Computed values

1. VSSe (P3m1): LDA (remark: doubtful) DOS(EF) 0.848 states/eV per atom, maximum local spin moment 0.000 μB
2. inverse spinel zinc orthostannate (Imma): r²SCAN lattice constant a 6.005 Å, unit-cell edge length b 6.247 Å, unit-cell parameter c 8.696 Å, ρ_calc 6.382 g/cm^3, mean nearest-neighbour distance 2.020 Å [experiment: Zn2SnO4 (spinel, Fd-3m): density = 6.393 g/cm³ (X-ray density)]
3. Co8Si3Ge (Pm), ↑↓↑↓ spin stacking of (010) planes: GGA-PBEsol ρ_calc 8.322 g/cm^3, mean nearest-neighbour distance 2.294 Å
4. WAl5 (P6322): r²SCAN atomic volume 15.1 Å³ per atom
5. GaAlO3 (Cm), +1% isotropic strain within the (001) plane: GGA-PBEsol atomic volume 10.1 Å³ per atom
6. CaOsS3 (Pnma): MACE-MPA-0 (machine-learned potential) lowest ω_opt(Γ) (< 0 if imaginary) -48.09 cm^-1
7. Si2GeN4 (P21/m): PET-OMAD-S+D3(BJ) (machine-learned potential) atomic volume 10.9 Å³ per atom
8. Ga4Al2SbAs5 (P3m1): GGA-PBE (remark: doubtful: it includes the strain energy of another functional's geometry) heat of formation -0.32 eV/atom
9. GaVC2 (P3m1), +1% isotropic strain within the (0001) plane: GGA-PBEsol (remark: doubtful: the average over energy may be far from the value at the Fermi level itself, and can even change the other way) D(E) averaged from about 0.4 eV below to about 0.4 eV above EF 0.368 states/eV per atom
10. Rb2TaNbO6 (Fm-3m): GGA-PBEsol Poisson's ratio (Hill) 0.230, isotropic aggregate VP 7.276 km s⁻¹, transverse acoustic velocity vT in polycrystalline form 4.308 km s⁻¹, Debye temperature from elastic constants 603.2 K
11. AlW3Mo4 (P2), +2.4% [010]/[100] shear strain: r2SCAN+rVV10 D(E) averaged from about 0.2 eV below to about 0.2 eV above EF 0.512 states/eV per atom
12. Sc2V3InO9 (P63cm): PBE+U atomic volume 12.0 Å³ per atom